Simulation summary

* fluorine-terminated (101) surface of α-cristobalite SiO2 with 4.9 F atoms/nm², O atom (bonded to O and Si of the surface) of adsorbed atomic O, surface concentration Γ = 0.61 nm⁻²: r2SCAN ΔSCF on r2SCAN+rVV10 geometries (remark: its lab check passed, but had no case like this; a bond of the surface opens; less sure, as electrons probably drifted into a level that the hole pulls down) O 1s core ionization energy (relative to the vacuum level of the surface with no adsorbate, calibrated using one experimental peak) 540.14 eV, O 1s CLS relative to the substrate component 1.17 eV, final-state contribution to the O 1s core-level shift relative to the substrate peak -0.22 eV
* amine-functionalized monoclinic HfO2(001) bearing 3.8 bridging NH2 and 3.8 bridging OH groups per square nanometer, O atom (in C2H3O2; bonded to C; accepting an H bond from N) of reacted acetic acid (split into C2H3O2 (on Hf) and H (on N)), surface concentration Γ = 0.95 nm⁻²: HSE06 ΔSCF on r2SCAN+rVV10 geometries (remark: its lab check passed, but had no case like this; the surface is metastable, as it has a lower form; other products may be lower) O 1s core ionization energy (relative to the vacuum level of the surface with no adsorbate, calibrated using one experimental peak) 536.19 eV, O 1s CLS relative to the substrate component 1.49 eV
* hydroxylated α-Al2O3 (0001) facet with bridge-bonded OH at a surface concentration of 15.3/nm², surface O atom (bonded to 2 Al, and to Si of the adsorbate; accepting an H bond from O; 0.1 Å above the adsorbate-free surface's top heavy atom) beside the adsorbed product of the step O-H* + SiH(NMe2)3 → O-SiH(NMe2)2* + HNMe2, surface concentration Γ = 0.73 nm⁻²: r2SCAN ΔSCF on r2SCAN+rVV10 geometries (remark: its lab check passed, but had no case like this; the product may have lower forms) O 1s core ionization energy (relative to the vacuum level of the surface with no adsorbate, calibrated using one experimental peak) 535.11 eV, O 1s CLS relative to the substrate component 0.87 eV, O 1s initial-state shift vs. the substrate line 0.66 eV, final-state contribution to the O 1s core-level shift relative to the substrate peak 0.21 eV
* 0.5 ML O(3-fold hollow)/Mo(110)-(2×1), surface O atom (bonded to 3 Mo, and to Al of the adsorbate; 0.1 Å above the adsorbate-free surface's top heavy atom) beside intact adsorbed AlMe3, surface concentration Γ = 0.89 nm⁻²: r2SCAN ΔSCF on r2SCAN+rVV10 geometries (remark: its lab check passed, but had no case like this; at best metastable, as a reacted form is lower) Fermi-referenced O 1s XPS binding energy calibrated to a single measured peak 530.79 eV